- trigonal Cd2RbCsP2 (P-3m1), C at the P position, 1 of 8 replaced: r²SCAN substitutional energy 4.73 eV